When bulk Ta2O5 (phase not stated) is measured, the band gap is 4.0 eV. At the PBE0@PBE level, the (010) surface of Ta2O5 (Cmmm) (19.5 Å film) shows a calculated Eg of 3.50 eV.